formula & space group & system & method & remark & result \\
\hline
Rh & Fm3̄m & Y substituting for Rh at the unstable stacking fault for 1/6[112̄] slip on (111) & RPBE on r2SCAN geometries & not checked against measurements & segregation energy (on the site nearest the fault plane, negative if bound) -0.278 eV \\
single Cu adatom on bare wurtzite ZnO(10-10) & - & without surface reaction & GGA-PBEsol & the same calculation in r2SCAN+rVV10 missed its lab check & binding energy against the free atom (positive if bound) 1.92 eV \\
NiSi₂(s) formation via Ni(CO)₄(g) + 2 SiH₃N(CH₃)₂(g) → NiSi₂(s) + 2 HN(CH₃)₂(g) + 4 CO(g) + 2 H₂(g) & - & - & ωB97M-V with measured sublimation enthalpies and rev-vdW-DF2's formation energy of the solid & this method missed its lab check & reaction enthalpy at 298 K 0.08 eV \\
AlN(101̄0) surface with each top-layer Al capped by one NH₂ and each top-layer N by one H & - & band of the rock of CH3 bonded to C (mixed with the rock of CH3 bonded to N; the highest in wavenumber of 3 such; 3 modes per cell) at the reacting site after the step N-H* + Hf(NEtMe)4 → N-Hf(NEtMe)3* + HNEtMe, computational cell 0.9 nm² in area & r2SCAN+rVV10 & not checked against measurements; noisy force constants; the product may have lower forms & infrared intensity (per cell, field normal to the surface) 3.2 km/mol \\
a free-standing (011) film of 8 cation layers cut from monoclinic (P21/c) HfO2 & - & with 2 × (O replaced by 2 F) on each face per 37 Å² cell & r2SCAN+rVV10 & not checked against measurements & surface stress along the cell's 5.09 Å edge (positive if tensile) -1.12 N/m; surface stress perpendicular to the cell's 5.09 Å edge (positive if tensile) 0.39 N/m; magnitude of the shear surface stress along the cell's 5.09 Å edge 0.84 N/m \\
In-Ga-Zn oxide (amorphous, 3:2:1 metal atomic ratio) & - & In atom (bonded to 6 O; 3.61 Å from the defect) at interstitial H (charge +1; as a hydroxyl; nearest metals In at 2.5 Å, In at 2.7 Å, In at 2.7 Å, In at 2.9 Å and Ga at 2.9 Å) & r²SCAN & not checked against measurements; a learned potential made the glass; without the cell's charged background, about 0.2 eV higher per unit of positive charge; with the core hole its sign may differ & initial-state In 1s binding-energy shift (relative to its element's mean in the defect-free film) -0.33 eV; initial-state In 1s binding-energy shift (relative to the same atom without the defect) 0.08 eV \\
bcc W & - & substitutional nickel dopant (Ni_{W}) & RPBE & the same calculation in PBEsol missed its lab check & isotropic principal value of the elastic dipole (positive if it expands the crystal) -6.8 eV \\
the gas-phase reaction Rh(MeCp)(C2H4)2 + H2 → RhH(C2H4)2 + MeCpH & - & - & ωB97M(2)//PBE0-D3(BJ) & not checked against measurements; far from the other functionals & reaction enthalpy at 298 K 206.1 kJ/mol \\
Si₄₀O₄₀N₁₈C₁₀H₁₄ model of amorphous SiOCN with 11 at.% hydrogen & - & reaction Si-C + NH3 → Si-NH2 + H-C of one molecule with one Si-C bond, local environment of one typical 1.88 Å bond: 2 O, 1 N and 1 C around the attacked Si, 2 H and 2 Si around the departing C, with angles of 106°, 106° and 129° to the bond at the latter & r2SCAN on r2SCAN+rVV10 geometries & not checked against measurements; the glass is a bond-switching model & energy of the molecule beside the bond before it reacts (relative to the free gas and the empty glass) 0.22 eV \\
gaseous GaH2(OtBu) & - & name: (tert-butoxo)dihydridogallium & PBE0-D3(BJ)//ωB97X-D3(BJ) & not checked against measurements & vertical ionization energy 9.60 eV; adiabatic ionization energy 8.79 eV; adiabatic electron affinity 0.29 eV; anion vertical detachment energy 1.17 eV \\
hydroxylated α-Al₂O₃(0001) slab carrying 15.3 bridging OH groups per square nanometer of surface & - & Al atom (bonded to 3 C, and to O of the surface) of intact adsorbed AlEt3, adsorbate coverage of 0.73 per nm² & PBEsol ΔSCF on r2SCAN+rVV10 geometries & its lab check passed, but had no case like this & core-level Al 2p3/2 binding-energy shift (relative to the substrate's own line) -0.72 eV \\
NH₂/NH-terminated amorphous Si₃N₄ (4.3 NH₂/nm², 4.3 NH/nm²) & - & reaction N-H* + LaCp3 → N-La(C5H5)2* + CpH (LaCp3 = tris(cyclopentadienyl)lanthanum), surface cell area 1.16 nm², p = 10 Pa & transition-state theory on rev-vdW-DF2//r2SCAN+rVV10 & this method missed its lab check on sticking probabilities; crowded by its periodic images; its edge-sharing tetrahedra may be unusually reactive; one patch of a glass that a learned potential made; the slab has a lower form & Arrhenius activation energy of the reaction from the adsorbed state (250 °C) 0.82 eV; log10 of the rate constant of the reaction from the adsorbed state in s⁻¹ (250 °C) 5.5; log10 of the reverse rate constant in s⁻¹ (250 °C) 10.3; log10 of the reaction probability per collision (250 °C) -0.9 \\
the gas-phase abstraction SiBr4 + SiH3 → SiBr3 + SiH3Br & - & - & transition-state theory with Eckart tunneling on ωB97M-V//ωB97X-D3(BJ) & - & log10 of the rate constant in cm³ molecule⁻¹ s⁻¹ (100 °C, high-pressure limit) -18.1; log10 of the rate constant in cm³ molecule⁻¹ s⁻¹ (200 °C, high-pressure limit) -17.1; log10 of the rate constant in cm³ molecule⁻¹ s⁻¹ (300 °C, high-pressure limit) -16.3; log10 of the rate constant in cm³ molecule⁻¹ s⁻¹ (400 °C, high-pressure limit) -15.8 \\
amorphous oxide of Ga and Zn in the atomic ratio 2:1 & - & Ga atom (bonded to 5 O; to 4 O without the defect; 2.21 Å from the defect) at an O vacancy holding one H (charge -1; as H on metal; the missing O was bonded to 2 Ga and 1 Zn; nearest metals Ga at 1.4 Å, Zn at 1.5 Å, Ga at 2.1 Å, Zn at 3.1 Å and Ga at 3.3 Å) & r²SCAN & such values missed their lab check; a learned potential made the glass; metals trap two of the electrons, and in HSE06 such forms are almost never as stable as charge +1 & quadrupole coupling C_Q of ⁷¹Ga -16.4 MHz; field-gradient asymmetry η 0.47 \\
TiN(111), with a full layer of F in the places of the next N & - & surface Ti atom (bonded to 6 N; 3.6 Å below the surface's top heavy atom; one of 12 alike) & r2SCAN on r2SCAN+rVV10 geometries & an idealized termination & Bader charge of Ti (ground state) 1.75 e; Bader charge of Ti (with the core hole, counting its charge) 1.39 e \\
gas-phase dissociative ionization e⁻ + TeH(OMe) → TeH⁺ + OCH3 + 2 e⁻ & - & - & ωB97M-V//ωB97X-D3(BJ) & not checked against measurements & thermochemical threshold energy at 0 K 10.99 eV \\
In-Ga-Zn oxide (amorphous, 2:3:1 metal atomic ratio) & - & O atom (bonded to 1 In and 2 Ga at 1.87 to 2.17 Å), pristine, quenched model 1 & LAK on r2SCAN geometries & such values missed their lab check; a learned potential made the glass & quadrupole coupling C_Q of ¹⁷O 3.92 MHz \\
gas-phase reaction NbCl5(OH2) → NbCl5 + H2O & - & - & a collision-limit estimate on CCSD(T)//PBE0-D3(BJ) & not checked against measurements & log10 of an upper bound on the high-pressure rate constant in s⁻¹ (200 °C) 9.7; log10 of an upper bound on the high-pressure rate constant in s⁻¹ (300 °C) 10.8; log10 of an upper bound on the high-pressure rate constant in s⁻¹ (400 °C) 11.6 \\
Zn/Hf co-doped rocksalt AlN with 8.33% Zn and 8.33% Hf on the cation sites & - & zero pressure, one Al₄₀Zn₄Hf₄N₄₈ SQS & r2SCAN+rVV10 & - & effective coordination number of Al 5.9; mean bond length of Al 2.037 Å; effective coordination number of Hf 5.9; mean bond length of Hf 2.131 Å; effective coordination number of Zn 5.8; mean bond length of Zn 2.139 Å \\
wurtzite GaN containing 33.3 at.% lutetium relative to total cations & - & zero pressure, one Ga₃₂Lu₁₆N₄₈ SQS & HSE06 on r2SCAN+rVV10 geometries & this method missed its lab check & calculated band gap (counting any defect levels) 3.22 eV \\
the reaction SiH3Br* → SiH2Br* + H* on Si-terminated C49-TiSi2(021) (axes a < c < b) & - & - & RPBE//rev-vdW-DF2 & the saddle has no imaginary mode on a rigid slab & energy of the transition state relative to the gas-phase reactant 0.43 eV \\
gas-phase formation of IrH(CO)₃ and AlH₂(CH₂CHCH₂) from Ir(CH₂CHCH₂)(CO)₃ and AlH₃ via ligand exchange & - & - & transition-state theory with Eckart tunneling on ωB97M-V//ωB97X-D3(BJ) & not checked against measurements & log10 of the rate constant in cm³ molecule⁻¹ s⁻¹ (100 °C, high-pressure limit) -14.7; log10 of the rate constant in cm³ molecule⁻¹ s⁻¹ (200 °C, high-pressure limit) -14.4; log10 of the rate constant in cm³ molecule⁻¹ s⁻¹ (300 °C, high-pressure limit) -14.1; log10 of the rate constant in cm³ molecule⁻¹ s⁻¹ (400 °C, high-pressure limit) -13.9 \\
free-standing β-Ga₂O₃ (2̄01) slab (C2/m phase) with 6 cation layers & - & indexed on a 12.2 × 3.0 × 5.8 Å cell, 2×1 cell, with 2 × (O replaced by 2 F) on each face per 45 Å² cell & r2SCAN+rVV10 & not checked against measurements & mean cation Bader charge in cation layer 1 (counted from the surface, mean of both faces) 2.01 e; mean cation Bader charge in cation layer 2 (counted from the surface, mean of both faces) 1.97 e; mean cation Bader charge in cation layer 3 (counted from the surface, mean of both faces) 1.95 e \\
bare GaN(10-10) & - & etch step HCl(g) → Cl (on 1 Ga) + H (on 1 N) (HCl splitting its H-Cl bond, starting over Ga and N), 0.99 nm² cell & r2SCAN+rVV10 & not checked against measurements; no saddle was found & activation barrier (from the start of the path) 0.00 eV \\
C substituting for Si at the Σ9 (221)[1-10] symmetric tilt grain boundary in fluorite CoSi2 & - & 1 solute atom per 1.27 nm² & RPBE & not checked against measurements & Rice-Wang change in the work of separation per solute atom (negative if embrittling) (solute at its most stable site on either fracture surface) 0.02 eV \\
gas-phase reaction SiI3N(C(CH3)(NCH3))(CH3) → CH3NC(CH3)NCH2 + SiHI3 & - & - & transition-state theory on CCSD(T)//PBE0-D3(BJ) with Lindemann falloff & the same calculation in ωB97M-V missed its lab check on main-group rates & log10 of the rate constant in s⁻¹ (300 °C, in 100 Pa of N2) -9.3 \\
SiC* → C* + Si* on Al/Sc-terminated Al₃Sc(111) & - & - & RPBE//rev-vdW-DF2 & not checked against measurements; an adsorbed atom has sunk below the surface & reaction energy (each species adsorbed separately) -0.71 eV \\
Cu in place of one Si atom 4.5 Å below the Si-terminated hexagonal MoSi2(10-11) surface & - & - & r2SCAN+rVV10 on rescaled rev-vdW-DF2 geometries & the same calculation in rev-vdW-DF2 missed its lab check on pure metals & substitution energy (Cu taken from solid Cu, Si returned to solid Si) 1.18 eV \\
polar o-phase Hf₀.₅Zr₀.₅O₂ (Pca2_1) doped with Y on 6.25% of cation sites, with 1.56% of the O sites vacant for charge compensation and a further 3.12% vacant uncompensated & - & zero pressure, one Hf₁₅Zr₁₅Y₂O₆₁ SQS & r²SCAN & not checked against measurements & lattice constant a 5.276 Å; lattice constant b 5.065 Å; lattice constant c 5.092 Å \\
Ag & Fm3̄m & atomic Cl_ads on the (111) face, Cl adsorbed in a threefold fcc hollow at the close-packed B step (triangular microfacet), coordinated to 2 edge and 1 terrace Ag, one adsorbate every 8.6 Å along the step, unreconstructed stepped (332) with 13.2 Å wide terraces & GGA-PBEsol & converged only to about 0.04 eV & change in the work function from the clean surface's 0.34 eV \\
P at the Σ7 (321)[-111] symmetric tilt grain boundary in fcc Ir & - & one solute atom per 0.83 nm² & r²SCAN & only its sign was checked against measurements & Rice-Wang change in the work of separation per solute atom (negative if embrittling) (solute at its most stable site on either fracture surface) -1.84 eV; change in the work of separation per area (solute at its most stable site on either fracture surface) -0.36 J/m² \\
low quartz (SiO₂) & - & aluminum replacing silicon (Al_{Si}), lowest-energy configuration for each charge state & HSEsol & the supercell may bias an open shell's anisotropy; not checked against measurements & lowest principal value of the elastic dipole (positive if it expands the crystal) (charge +1, Fermi level at the valence band top) -1.1 eV; middle principal value of the elastic dipole (positive if it expands the crystal) (charge +1, Fermi level at the valence band top) 0.9 eV; highest principal value of the elastic dipole (positive if it expands the crystal) (charge +1, Fermi level at the valence band top) 5.7 eV \\